DFT results

formula; symmetry; system; functional; remark; ionisation energy [eV]; expt.
LuAP (0 0 1); Pnma; slab thickness = 5.1 Å; HSEsol; -; 6.9; -
wolframite-type InVO4; P2/c; (001) surface, 9.8 Å film; N12; -; 6.7; -
InGa2PSb2 (0 1 0); Cm; slab thickness = 6.4 Å; DFT (PBEsol); -; 4.8; -
NbPo2H; R3m; atomically thin sheet, 3 layers thick; rev-vdW-DF2; -; 4.4; -
ZrSnTe4; Cmc2_1; atomically thin sheet, 2 layers thick; HSE06+D3(BJ); -; 4.8; -
indium sulfide (10-10); R-3c; slab thickness = 3.8 Å; DFT (r2SCAN); -; 6.6; -
KMg2Cd2As3 (11-20); R-3m; slab thickness = 8.8 Å; DFT-LDA; -; 4.5; -
LiCl; P63/mmc; (10-10) surface, 12.3 Å film; DFT (PBEsol); -; 7.5; -
La2ScTiO6 (0 1 0); P2_1/c; slab thickness = 11.3 Å; r²SCAN+D3(BJ)-ATM; -; 2.9; -
AgInSeTe (0 1 0); Cc; slab thickness = 4.4 Å; DFT (PBEsol); -; 5.7; -
WMo3Se4Te4; -; sheet; rMS-RPBEl; doubtful; 5.4; -
CaSb2F12; -; atomically thin sheet; hybrid DFT (HSE06); -; 12.5; -
PbSnS2; -; (10-10)-oriented film, parent-cubic {211} orientation, thickness of about 8 Å, with replacement of the outermost lead by mercury; DFT (PBEsol); -; 4.7; -
Y2NiZnO6 (11-20); R-3; slab thickness = 5.4 Å; hybrid DFT (HSE06); -; 7.3; -
HgGeS; -; (11-20)-oriented film, thickness ~9 Å, Sn replacing the outermost Ge atoms; DFT (PBEsol); -; 4.6; -
SrCuNiF6 (1 0 0); C2; slab thickness = 8.1 Å; hybrid DFT (HSE06); -; 8.4; -
Hg2ZnS3 (1 0 0); Cmc2_1; slab thickness = 18.1 Å; HISS; -; 6.6; -
Mg4SeTe3 (11-20); R3m; slab thickness = 6.7 Å; DFT (PBEsol); -; 5.7; -
HfO2; Pca21; (110) surface, 3.6 Å film; DFT-LDA; -; 6.6; -
MgAgCl3 (10-10); P-31m; slab thickness = 5.7 Å; hybrid DFT (HSE06); -; 8.3; -
CsRbCd2P2 (11-20); P-3m1; slab thickness = 4.4 Å; hybrid DFT (HSE06); -; 2.5; -
BiBO3; P21/c; (001) surface, 7.9 Å film; DFT (PBEsol); -; 5.8; -
Ge2SnF8; -; V_F× (site 1 of 3) in a sheet, cell size N_atoms = 33; r²SCAN+rVV10; doubtful; 6.1; -
SrHOBr (0 1 0); C2/m; slab thickness = 6.4 Å; DFT (r2SCAN); -; 5.9; -
KAuSe (0 1 0); Cmcm; slab thickness = 12.2 Å; DFT (r2SCAN); -; 4.5; -
Y2OS2 (0 0 1); P2_1/c; slab thickness = 13.4 Å; DFT (PBEsol); -; 6.0; -
In3Te2 (11-20); R-3m; slab thickness = 4.3 Å; HISS; -; 5.1; -
brookite TiO2; Pbca; (010) surface, 4.6 Å film; SCAN; -; 8.5; TiO2 (anatase, I41/amd): ionisation energy = 7.3 eV (valence band maximum relative to vacuum)
K2HgCl4 (0 0 1); C2/m; slab thickness = 6.9 Å; DFT (r2SCAN); -; 6.2; -
CsHIF7 (0 1 0); P-1; slab thickness = 15.5 Å; DFT (r2SCAN); -; 8.4; -
K6O2Se (11-20); P-31m; slab thickness = 10.3 Å; hybrid DFT (HSE06); -; 2.6; -
FrZnAs (11-20); P-6m2; slab thickness = 4.2 Å; r²SCAN+SOC; -; 2.9; -